Computed values

When the (100) surface of indium bismuthide (InBi) (space group No. 129) (d_slab = 4.9 Å) is calculated with DFT-PBEsol, the work function φ is 4.11 eV.